Calculated properties

1. AlN, germanium-for-aluminum substitution (GeAl), charge 0, spin 1/2, about Cs symmetry, nucleus: Al with 4 N at 1.86 to 1.89 Å, 3.2 Å from the atom with the most spin: PBEsol on HSE06 geometries (remark: this charge is never the stable one; the isotropic part lacks core polarization) ²⁷Al isotropic hyperfine coupling constant 20.9 MHz, b(²⁷Al) = (A∥ − A_iso)/2 1.66 MHz
2. θ-Al2O3 [C2/m], aluminum vacancy (VAl), charge +2, spin 3/2, on the Al site with 4 O at a mean 1.77 Å, about C1 symmetry, nucleus: Al with 6 O at 1.85 to 2.00 Å, 1.9 Å from the atom with the most spin, mean of 2 alike: HSE06 hybrid DFT (remark: a lower, rearranged state exists; the state is in doubt; the ground state is unsure; the isotropic part lacks core polarization) ²⁷Al isotropic hyperfine coupling constant -7.89 MHz, b(²⁷Al) = (A∥ − A_iso)/2 0.40 MHz